orthorhombic hafnium titanium oxide (Hf$_{3}$TiO$_{8}$) [Immm, #71], at the lattice parameters of Hf$_{3}$SiO$_{8}$ / r2SCAN (remark: doubtful: two programs disagree under PBEsol) / static relative permittivity 35
trigonal Be$_{6}$S$_{5}$O [P31m, #157], under biaxial strain of +1.6% in the (0001) plane / PBEsol+D3(BJ) / static relative permittivity 8